Computed values

r2SCAN run on Pd6 Sc1 Si4 (#187) finished: density of states at the Fermi energy = 0.36 per eV per atom